1. MgZn3Se4 (P-43m, No. 215), palladium on the zinc site (Pd_Zn), chemically ordered alloy: HSE06 hybrid DFT emission width at 300 K (hole capture at charge -1) 0.28 eV
2. hydroxylated α-cristobalite SiO2(101) (single silanols, 4.9 OH/nm²), band of the O-H stretch of weakly hydrogen-bonded OH bonded to Si (one mode per cell) at the reacting site after the step Y-O-H* + HfCl4 → Y-O-HfCl3* + HCl (earlier: YCp3 binds at O-H and loses Cp as CpH, then H2O replaces the grafted group's Cp with OH, releasing CpH (twice)), in-plane cell area of 1.6 nm²: GGA-PBEsol (remark: such values missed their lab check in r2SCAN+rVV10; another conformer than in r2SCAN+rVV10; one OH had gained or lost an atom beforehand, which the equation doesn't show; the product may have lower forms) harmonic wavenumber 3559 cm-1
3. one rhodium atom incorporated on the silicon sublattice in the outermost plane of the silicon-terminated (011) face of PtSi, b < a < c setting, Rh relaxes off-site: BEEF-vdW on rescaled rev-vdW-DF2 geometries (remark: the same calculation in rev-vdW-DF2 missed its lab check on pure metals) substitution energy (Rh taken from solid Rh, Si returned to solid Si) 1.07 eV, segregation energy (from the like site 5.1 Å deep, negative if this site is favored) -0.35 eV
4. vitreous TiSi2O6, reaction Ti-O + NH3 → Ti-NH2 + H-O of one molecule with one Ti-O bond, at a representative 1.79 Å Ti–O bond, with the attacked Ti coordinated by 4 O, and the leaving O by 1 Si and 1 Ti at 129° to that bond: rev-vdW-DF2 on r2SCAN+rVV10 geometries (remark: the same calculation in r2SCAN+rVV10 missed its lab check on reaction energies; a learned potential made the glass; other bonds change too; the search is unsure in glasses with a metal; the attacked bond doesn't fully break) reaction energy (from the free gas and the empty glass, negative if favourable) 0.54 eV
5. a single Ni adatom on Zr(0001): r2SCAN+rVV10 (remark: this method missed its lab check on metal adatoms; the adatom is metastable, as it's lower once it enters or rearranges the surface; the slab's magnetism may be an artefact) adsorption energy from the free atom (negative if bound) -4.631 eV
6. TiN(100), initially bare, with N swapped for 2 O at 11.2 nm⁻², recoil ejection of TiO from the surface, whole TiO group kicked away from the surface along its normal, ligands shared with neighbours included, 4 Ti-O and 2 O-Ti surface bonds, Ti 0.44 Å below the topmost atom, 0.71 nm² slab cell at 0 K: r2SCAN+rVV10 on r2SCAN geometries (remark: not checked against measurements) frozen-atom removal energy (to take neutral TiO far away with every atom frozen) 11.60 eV
7. gas-phase ion-pair formation e⁻ + ZnH(NMe2) → ZnH⁻ + NMe2⁺ (rearranged) + e⁻: B2GP-PLYP-D3(BJ)//ωB97X-D3(BJ) (remark: not checked against measurements) thermochemical threshold energy at 0 K 8.02 eV
8. m-HfO2, pair made of sulfur on the oxygen site and scandium on the hafnium site (S_O–Sc_Hf), charge 0, spin 1/2, on the O site with 3 Hf at a mean 2.08 Å, about C1 symmetry, nucleus: S with 2 O at 2.35 to 2.62 Å, 1 Sc at 2.41 Å and 3 Hf at 2.44 to 2.85 Å, part of the defect and with the most spin: HSE06 hybrid DFT (remark: this charge is never the stable one) quadrupole coupling eQVzz/h of ³³S -33.4 MHz, field-gradient asymmetry η 0.20, net spin on the atom (in its Voronoi cell) 0.542 electrons, net s spin on the atom (in its PAW sphere) 0.015 electrons, net p spin on the atom (in its PAW sphere) 0.356 electrons, net d spin on the atom (in its PAW sphere) 0.005 electrons
9. a-Ga-Zn-O (cation ratio Ga:Zn = 2:1), Zn atom (bonded to 3 O; 3.04 Å from the defect) at interstitial H (charge +1; as a hydroxyl; nearest metals Ga at 2.3 Å, Ga at 2.4 Å, Ga at 2.6 Å, Zn at 2.6 Å and Zn at 3.0 Å): HSE06 on r2SCAN geometries (remark: such values missed their lab check; a learned potential made the glass) quadrupole coupling C_Q of ⁶⁷Zn 48.7 MHz
10. bare (110)-oriented Mo, band of the antisymmetric stretch of H bonded to Mo and Si (mixed with the symmetric stretch of H bonded to Mo and Si; 2 modes per cell) at the reacting site before the step Cl* + SiH3* → SiH3Cl (earlier: SiH3Cl dissociates at its bond to Cl), in-plane cell area of 1.1 nm²: rev-vdW-DF2 (remark: such values missed their lab check in r2SCAN+rVV10) harmonic wavenumber (intensity-weighted mean) 1040 cm-1
11. clean wurtzite ZnO(10-10), ordered monolayer of the phosphonic acid C6H2F5O3P (R-PO(OH)2 → RPO3H* + H*, R = pentafluorophenyl, H* on a surface anion), surface density 2.98 molecules per nm², 1 in each cell: rev-vdW-DF2 (remark: this kind of calculation missed its lab check; such changes were mostly too negative) change in work function on coating (the step in the vacuum level, with no band bending) 0.92 eV
12. Ti (P63/mmc), free-standing 1.39 nm thick (0001) film, 6 atomic layers, 300 K, current along [11-20]: r2SCAN meta-GGA (remark: not checked against measurements; magnetic here, unlike the bulk, perhaps spuriously; functionals differ widely on its moments) ballistic conductance per width 9.91 G₀/nm, ballistic conductance per cross-sectional area 0.552 ×10¹⁵ S/m², ratio to the bulk's ballistic conductance per area 0.901, ratio to the bulk's conductivity (at the same constant relaxation time) 0.798, share of the ballistic conductance in the majority spin channel 59 %
13. individual Nb adatom on the (100) face of niobium: transition-state theory on r2SCAN+rVV10 (remark: this method missed its lab check on barriers) rate per path of hopping in the easiest direction (25 °C) 0.043 s⁻¹, rate per path of hopping in the easiest direction (100 °C) 28 s⁻¹, rate per path of hopping in the easiest direction (250 °C) 44000 s⁻¹, rate per path of hopping in the easiest direction (400 °C) 2.6e+06 s⁻¹
14. bare 4H-SiC(11-20), Hf atom (bonded to 4 N, and to C of the surface) of intact adsorbed Hf(NMe2)4, coverage 0.93 per nm²: HSE06 ΔSCF on r2SCAN+rVV10 geometries (remark: not checked against measurements; partly dissociated, with a bond stretched by over 18%; less sure, as electrons probably drifted into a level that the hole pulls down; less sure for a transition metal in a compound) core-level Hf 4f7/2 binding-energy shift (relative to Hf bonded to 4 N in gaseous Hf(NMe2)4) 2.18 eV
15. Ge, pair made of substitutional bismuth and an interstitial fluorine atom (Bi_Ge–F_i), most stable configuration of each charge state: HSE06 hybrid DFT relaxation volume (charge 0) 24.1 Å³, slope of the formation energy with tensile biaxial strain in the (001) plane (charge 0) -142 meV/%, slope of the formation energy with tensile strain under uniaxial stress along [110] (charge 0, minimum over orientations) -74 meV/%, slope of the formation energy with tensile strain under uniaxial stress along [110] (charge 0, maximum over orientations) -65 meV/%
16. the reactant complex of the gas-phase ligand exchange ScH2Cl + BH3 → ScH3 + BH2Cl, singlet: r2SCAN-D4//ωB97X-D3(BJ) (remark: not checked against measurements) enthalpy at 298 K relative to the separated reactants -262.6 kJ/mol
17. anatase TiO2 supercell of 16 formula units with 3 V and 1 Li substituting for Ti, lowest in energy of the arrangements tried, cell shape and volume relaxed, space group P1, parent anatase cell axes with a ≤ b: PBEsol on r2SCAN+rVV10 geometries (remark: not checked against measurements) mean Born effective charge of Ti along a 6.36 e, mean Born effective charge of Ti along b 6.32 e, mean Born effective charge of Ti along c 5.70 e, mean Born effective charge of V along a 6.55 e, mean Born effective charge of V along b 5.69 e, mean Born effective charge of V along c 5.42 e
18. monoclinic ZrO2, pair made of calcium on the zirconium site and nitrogen on the oxygen site (Ca_Zr–N_O), charge +3, at a 3-fold site of O, C1 symmetry, atom: the defect's N, with 2 O and 2 Zr as neighbours: r2SCAN meta-GGA (remark: the structure may be metastable in r2SCAN) single-atom (Einstein) wavenumber (stiffest axis, with all other atoms held) 1084 cm-1, single-atom (Einstein) wavenumber (middle axis, with all other atoms held) 964 cm-1, single-atom (Einstein) wavenumber (softest axis, with all other atoms held) 446 cm-1
19. GaAs, pair made of a gallium antisite on the arsenic site and sulfur on the arsenic site (Ga_As–S_As), charge +1, spin 1, about Cs symmetry, nucleus: Ga with 4 Ga at 2.39 to 2.52 Å, part of the defect and with the most spin: DD-PBE0 on HSE06 geometries (remark: the ground state is unsure; the isotropic part lacks core polarization) isotropic ⁶⁹Ga hyperfine coupling a -58.3 MHz, axial ⁶⁹Ga hyperfine coupling b (A∥ = a + 2b) -35.3 MHz
20. Sn (I4_1/amd, No. 141), β-Sn structure, uniaxial tension along [001], other stress components relaxed: r2SCAN meta-GGA transverse strain (along [100], at 1% tensile strain) -0.3 %, transverse strain (along [100], at 2.5% tensile strain) -0.6 %
21. the reaction Ru(tmm)(CO)3* → Ru(CH2C(CH)CH2)(CO)3* + H* on Al/Ru-terminated RuAl(110), tmm: trimethylenemethane: harmonic transition-state theory on optB88-vdW//rev-vdW-DF2 (remark: the same calculation in rev-vdW-DF2 missed its lab check on barriers; a ligand is bound by another atom than usual) log10 of the backward rate constant in s⁻¹ (300 °C, per site at unit coverages) -1.1
22. gold (111) surface, bare before adsorption, with 27.5 × 10¹⁴ F atoms/cm² adsorbed, reaction F(g) → F(surface), surface area of 0.87 nm² per cell: r2SCAN+rVV10 (remark: this method missed its lab check; a rebuilt layer, which a real surface needn't reach) mean reaction energy (from zero up to this coverage) -2.55 eV
23. monoclinic HfO2(010) sandwiched between TiN(001) electrodes, N atom (bonded to 5 Ti at 2.10 to 2.18 Å and 1 Hf at 2.17 Å; 3.0 Å from the defect's centre; in the electrode's outer plane) at an N vacancy (in the electrode's outer plane) in a stack: PBEsol ΔSCF on r2SCAN geometries (remark: atoms' shifts narrowly missed their lab check; one small model of the interface; the stack has a lower, rebuilt form) core-level N 1s binding energy (from the Fermi level, calibrated to one measured line) 397.59 eV, core-level N 1s binding-energy shift (relative to the mean line inside the electrode without the defect) 0.33 eV, initial-state part of the N 1s shift (relative to the mean line inside the electrode without the defect) 0.20 eV, final-state (screening) part of the N 1s shift (relative to the mean line inside the electrode without the defect) 0.13 eV
24. a-Ga-Zn-O (cation ratio Ga:Zn = 1:2), O atom (bonded to 4 Zn at 1.94 to 1.99 Å), defect-free, melt-quenched sample 7: HSE06 on r2SCAN geometries (remark: such values missed their lab check; a learned potential made the glass) quadrupole coupling C_Q of ¹⁷O 1.41 MHz